First-principles data

[PBEsol ΔSCF on r2SCAN+rVV10 geometries] p(2×2) asymmetric-dimer phase of clean Si0.5Ge0.5(100), surface Si atom (bonded to 3 Ge, and to C of the adsorbate; 0.4 Å below the adsorbate-free surface's top heavy atom) beside reacted AlMe2(OiPr) (split into C4H10AlO (on Ge and Si) and CH3 (on Si)), coverage 0.82 per nm² (remark: its lab check passed, but had no case like this; one random arrangement of the alloy; other products may be lower): Si 2p3/2 binding energy (referenced to the vacuum level of the adsorbate-free surface, calibrated to one measured line) = 104.46 eV, Si 2p3/2 CLS relative to the substrate component = 0.17 eV
[HSE06 ΔSCF on r2SCAN+rVV10 geometries] clean β-Si3N4(10-10) surface, surface Si atom (bonded to 3 N; 0.1 Å below the adsorbate-free surface's top heavy atom) beside intact adsorbed O3, coverage 0.76 per nm² (remark: its lab check passed, but had no case like this; a bond of the surface opens): Si 2p3/2 binding energy (referenced to the vacuum level of the adsorbate-free surface, calibrated to one measured line) = 108.73 eV, Si 2p3/2 CLS relative to the substrate component = 1.29 eV